| compound | system | theory | remark | wall energy [mJ/m²] | barrier for the whole wall to move one step (with oxygen staying in its cation tetrahedron) [mJ/m²] | field that removes the barrier for the whole wall to move at 0 K (with oxygen staying in its cation tetrahedron) [MV/cm] |
|---|---|---|---|---|---|---|
| 180° domain wall on (110) in polar orthorhombic (Pca21) Zr0.75Hf0.25O2 | with the tetragonal pattern kept and the polar layers shifted by half a cell, cations ordered with one Hf in each 12-atom cell | r2SCAN+rVV10 | not checked against measurements; the cell's two walls differ | 366.7 | 22.2 | 1.4 |